We ran PBEsol on Ba₂AuP (R3̄m, #166) (remark: without LO-TO splitting) and found that its highest phonon wavenumber at q = 0 (without LO–TO splitting) is 192 1/cm.
We ran HSE06 on Ge_Al in YMnAlS₄ (Imma, #74) (1 in 4) (remark: not the ground state; doubtful: the moment doesn't fit the electron count, so bands are partly filled on this k-mesh) and found that its calculated HOMO-LUMO energy gap ΔEHL is 0.000 eV, its net μ_spin per cell is 19.5 μB and its largest local magnetic moment (spin contribution) is 4.495 μB.
When Mn₂CoAl(110) surface (P4mm, #99) (4.0 Å film) is calculated with BEEF-vdW, the DOS within ~0.2 eV of EF is 0.914 states/eV per atom and the largest local magnetic moment (spin contribution) is 3.548 μB.
We ran PET-MAD-S 1.6 (machine-learned potential) on La₂Cu₂GeSn (P6̄m2, #187) and found that its lowest q = 0 optical phonon frequency ν_opt (minus sign if imaginary) is 54.45 1/cm.
We ran HISS on Mg₂PdAu₈ (C2/m, #12) and found that its DOS within ~0.4 eV of EF is 0.217 states/eV per atom.
When Pb substituting for In in Mg5ZnIn2 (C2/m) (1 in 8) is calculated with PET-OMat-S (machine-learned potential), the substitution energy E_sub is 0.14 eV.
When NbRu₃Ni₂Al₄(010) surface (Amm2, #38) (4.2 Å film) is calculated with r2SCAN-L (remark: doubtful), the DOS within ~0.2 eV of EF is 0.723 states/eV per atom.
When Al_Si in Ti₃SiO₈ (P2/m, #10) (1 in 4) is calculated with HSE06, the calculated largest energy gap near the Fermi level is 2.986 eV and the calculated HOMO-LUMO energy gap ΔEHL is 0.000 eV.
We ran HSE06 on Zn_Cd (next to 3 S and 1 Se) in Cd₆S₄SeTe (P1, #1) (1 in 24) and found that its calculated largest energy gap near the Fermi level is 1.242 eV and its calculated HOMO-LUMO energy gap ΔEHL is 1.242 eV.
When As_S (4-fold site) in CaBiS₂Br (C2/m, #12) (1 in 12) is calculated with r2SCAN, the net μ_spin per cell is 1 μB and the largest local magnetic moment (spin contribution) is 0.537 μB.
We ran CAM-B3LYP on MgCd₃SeTe₃ (P3m1, #156) and found that its calculated largest energy gap near the Fermi level is 3.781 eV and its calculated HOMO-LUMO energy gap ΔEHL is 3.781 eV.
We ran optB88-vdW on NbWS₂Se₂ (C2/m, #12) (remark: doubtful: it includes the strain energy of another functional's geometry) and found that its formation energy from the elements is -0.92 eV/atom.
When AgTlGeF6 (F-43m) is calculated with PBEsol, the a-axis lattice constant is 8.464 Å.
We ran PBEsol on Sb_Te in a sheet of HfZrS₂Te₂ (12.5% Sb) and found that its E_vac − EF is 5.16 eV.
When v_Sc⁰ (site 3 of 5) in ordered Sc₃Ga₀.₂₅Al₀.₇₅ (P4/mmm, #123) (32-atom cell) is calculated with r2SCAN+SOC, the DOS within ~0.4 eV of EF is 1.238 states/eV per atom.
We ran r2SCAN on HfZrAsP(112̄0) surface (P3̄m1, #164) (9.2 Å film) and found that its mean nearest-neighbor separation is 2.541 Å, its film thickness (nucleus to nucleus) is 7.809 Å and its separation of the closest pair of atoms is 2.446 Å.
We ran HSE06 on Ag₃CdHg₂P₃S₁₂ (C2, #5) and found that its mean atomic volume is 24.8 Å³/atom.
When Al2SSe2 (Imm2) is calculated with PBEsol, the bulk modulus B0 is 31 GPa.
We ran mTASK on BaCoTe₂O₈(100) surface (C2/m, #12) (8.5 Å film) (remark: doubtful) and found that its electron affinity (EA) is 4.83 eV.
When Va_C⁰ (next to 5 Ti and 1 V) in Ti₂VC₂ (C2/m, #12) (30-atom cell) is calculated with HSE06 (remark: doubtful: the average over energy may be far from the value at the Fermi level itself, and can even change the other way), the DOS within ~0.4 eV of EF is 0.418 states/eV per atom.
We ran LDA on the (010) surface of CdHg2Zn2Se5 (Imm2) (6.3 Å film) and found that its electron affinity (EA) is 4.36 eV.
We ran r2SCAN+D3(BJ) on TiAl3 (I4/mmm) and found that its DOS within ~0.4 eV of EF is 0.350 states/eV per atom.
We ran r2SCAN+SOC on W₅Ag(100) surface (Cmmm, #65) (9.1 Å film) and found that its DOS within ~0.2 eV of EF is 0.898 states/eV per atom.
When CaAuBi₂(100) surface (I4/mmm, #139) (4.7 Å film) is calculated with PET-OMAD-S (machine-learned potential), the γ_surf is 0.54 J/m².